First-principles data

a free-standing (111) film of 5 cation layers cut from rhombohedral (R3) HfO2 (indexed on a 5.1 × 5.1 × 5.1 Å cell, with 2 H2O taken up on each face per 44 Å² cell, faces named by its polarization as cut) was studied in r²SCAN+rVV10 (remark: not checked against measurements; the film left that phase as it relaxed, and what it became depends on the search), where its slab energy in excess of the bulk crystal and free H₂O at 0 K, divided by the total area of both surfaces equals 0.176 J/m2 and its energy measured from the monoclinic (P21/c) bulk and a reservoir of free H₂O at 0 K equals 237.5 meV per cation.
Within HSE06 on r²SCAN+rVV10 geometries, an isolated slab with 8 metal-atom layers built from bulk ferroelectric Pca21 Hf₀.₅Zr₀.₅O₂ in the (100) orientation (polar axis c, Hf and Zr in alternate planes, in-plane lattice relaxed, with areas as cut, bare, faces named by its polarization as cut) (remark: not checked against measurements; the film left that phase as it relaxed, and what it became depends on the search) is found to have a surface excess energy per unit area relative to the parent crystal, averaged over both sides of 1.112 J/m2, an energy difference E − E_m (m: bulk monoclinic P21/c phase) of 287.7 meV per cation and a vacuum level (VL) offset of the +P face with respect to the −P face of 0.00 eV.
Within r²SCAN on r²SCAN+rVV10 geometries, an isolated slab with 4 metal-atom layers built from bulk ferroelectric Pca21 ZrO₂ in the (001) orientation (polar axis c, bare, faces named by its polarization as cut) (remark: not checked against measurements; the film left that phase as it relaxed, and what it became depends on the search) is found to have a surface excess energy per unit area relative to the parent crystal, averaged over both sides of 1.449 J/m2, an energy difference E − E_m (m: bulk monoclinic P21/c phase) of 653.7 meV per cation and a vacuum level (VL) offset of the +P face with respect to the −P face of 0.00 eV.
a free-standing (101) film of 2 cation layers cut from rutile (P42/mnm) GeO2 (bare) was studied in LDA on r²SCAN+rVV10 geometries (remark: not checked against measurements; the film left that phase as it relaxed, and what it became depends on the search), where its surface excess energy per unit area relative to the parent crystal, averaged over both sides equals 1.346 J/m2, its total energy referenced to the bulk rutile structure (space group P42/mnm) equals 972.7 meV per cation and its absolute electrostatic potential energy difference between the vacuum regions on either side of the slab equals 0.00 eV.
Within LDA on r²SCAN+rVV10 geometries, a wurtzite GaN (0001) slab model (space group P63mc, 6 cation layers, no substrate) (bare) (remark: not checked against measurements; unsure, as the film's gap is nearly or fully closed in r2SCAN+rVV10; includes the effect of the field from its faces' net charge) is found to have a surface excess energy per unit area relative to the parent crystal, averaged over both sides of 3.223 J/m2 and an energy relative to bulk wurtzite (P63mc) of 588.9 meV per cation.